According to HSE, the (Sr_Hf–W_Hf) defect complex in HZO (HfZrO4) [Pc] (polar orthorhombic phase, Hf and Zr in alternate (001) planes, charge +1, spin 1/2, about C1 symmetry, nucleus: Zr with 7 O at 2.03 to 2.29 Å, 4.02 Å from the atom with the most spin) (remark: this charge is never the stable one; the isotropic part is numerically unsure by about 3 MHz; the isotropic part lacks core polarization) has a ⁹¹Zr isotropic hyperfine coupling constant of -15.9 MHz. According to DD-PBE0 on HSE06 geometries, the (Cl_O–v_O) defect complex in monoclinic zirconia (charge +2, spin 1/2, on the O site with 3 Zr at a mean 2.09 Å and the O site with 3 Zr at a mean 2.09 Å, about C1 symmetry, nucleus: Zr with 6 O at 2.05 to 2.27 Å, with the most spin) (remark: hardly checked against measurements for such a metal; much of the isotropic part may be the PAW potential's error; the isotropic part is numerically unsure by about 3 MHz; the orbital term is left out, and may be large; the isotropic part lacks core polarization) has a ⁹¹Zr isotropic hyperfine coupling constant of -26.0 MHz. At the DD-PBE0 on HSE06 geometries level, F_O in zirconium silicate (ZrSiO4) [I41/amd] (charge 0, spin 1/2, about Cs symmetry, nucleus: Zr with 7 O at 2.12 to 2.34 Å, with the most spin) (remark: hardly checked against measurements for such a metal; this charge is never the stable one; much of the isotropic part may be the PAW potential's error; the isotropic part is numerically unsure by about 3 MHz; the orbital term is left out, and may be large; the isotropic part lacks core polarization) shows a ⁹¹Zr isotropic hyperfine coupling constant of 135 MHz. At the DD-PBE0 on HSE06 geometries level, the (O_N–Zr_Al) defect complex in wurtzite aluminum nitride (charge 0, spin 1, about Cs symmetry, nucleus: Zr with 4 N at 2.10 to 2.69 Å and 1 O at 2.21 Å, part of the defect and with the most spin) (remark: hardly checked against measurements for such a metal; the ground state is unsure; much of the isotropic part may be the PAW potential's error; the isotropic part is numerically unsure by about 3 MHz; the orbital term is left out, and may be large; the isotropic part lacks core polarization) shows a ⁹¹Zr isotropic hyperfine coupling constant of 58.1 MHz. At the r2SCAN on HSE06 geometries level, the (Y_Hf–Zr_Hf) defect complex in monoclinic hafnium oxide [P21/c] (charge 0, spin 1/2, about C1 symmetry, nucleus: Zr with 7 O at 1.99 to 2.26 Å, part of the defect, 3.72 Å from the atom with the most spin) (remark: the isotropic part is numerically unsure by about 3 MHz; the isotropic part lacks core polarization; in a test radical the isotropic part was over 25% off the all-electron value) shows a ⁹¹Zr isotropic hyperfine coupling constant of 0.74 MHz.